First-principles data

tetragonal MoPt3 in #123 was studied in BEEF-vdW, where its ΔHf equals -0.25 eV/atom.
Within PBEsol, cubic Cs2NaAlH6 in #225 is found to have a softest optical mode frequency at q = 0 (negative if unstable) of 80.97 cm⁻¹, a direction-averaged optical dielectric constant of 3.895, a polarization-averaged long-wavelength refractive index of 1.974 and an extraordinary minus ordinary refractive index of 0.000.
triclinic PtSe2Cl6 in #2 was studied in rVV10 (remark: doubtful), where its mh* (harmonic average over directions) equals 1.164 m0.
Within HSE06, HgTlGaSnBr4 in Cm (remark: without LO-TO splitting) is found to have a highest-frequency Γ mode without LO–TO splitting of 129 cm⁻¹.
Within r²SCAN, tetragonal Cs2MgI4 in #139 is found to have a CBM effective mass of 0.47 m0.
triclinic SnGe7Si4 in #1 was studied in MACE-MPA-0 (machine-learned potential), where its cell volume per atom equals 23.1 Å3/atom.
monoclinic HfWS2Se2 in #12 (constrained to the HfTiS2Se2 lattice) was studied in HSE06, where its calculated bandgap energy equals 0.00 eV.
trigonal Ti6Sc2O in #164 was studied in PBEsol, where its C33 equals 203.3 GPa, its C44 equals 56.80 GPa, its ν (Hill average) equals 0.285, its polycrystalline longitudinal sound velocity equals 6.394 km/s, its polycrystalline transverse sound velocity equals 3.508 km/s and its elastic Debye temperature θD equals 457.6 K.